Calculated properties

Formula & Space group & Case & Theory & Remark & Gallium-69 contact hyperfine constant [MHz] & Dipolar hyperfine coupling T(⁶⁹Ga) (A∥ = A_iso + 2T) [MHz] \\
\hline
wurtzite gallium mononitride & - & fluorine–cadmium complex (F_{N}–Cd_{Ga}), charge 0, spin 1/2, about C1 symmetry, nucleus: Ga with 4 N at 1.93 to 1.96 Å, 3.12 Å from the atom with the most spin & PBEsol on HSE06 geometries & this charge is never the stable one; the isotropic part lacks core polarization & 92.1 & 3.10 \\
β-gallia & - & platinum atom occupying a gallium lattice site, charge 0, spin 1/2, on the Ga site with 6 O at a mean 2.00 Å, about C1 symmetry, nucleus: Ga with 6 O at 1.94 to 2.06 Å, 3.1 Å from the atom with the most spin & PBEsol on HSE06 geometries & the isotropic part lacks core polarization & -17.0 & 0.59 \\
zinc-blende GaAs & F-43m & As on Ga's site next to O on As's site, charge 0, spin 1/2, about C3v symmetry, nucleus: Ga with 1 O at 1.98 Å and 3 As at 2.45 to 2.51 Å, 3.82 Å from the atom with the most spin, mean of 3 alike & DD-PBE0 on HSE06 geometries & this charge is never the stable one; the cell is far too small for this state; the isotropic part lacks core polarization & 397 & 5.81 \\
3C-gallium monophosphide & - & vacancy–silicon complex (V_{Ga}–Si_{Ga}), charge +1, spin 3/2, about Cs symmetry, nucleus: Ga with 4 P at 2.34 to 2.39 Å, 5.98 Å from the atom with the most spin, mean of 2 alike & r2SCAN on HSE06 geometries & the ground state is unsure; the isotropic part lacks core polarization; in a test radical the isotropic part was over 25% off the all-electron value & -16.0 & 1.06 \\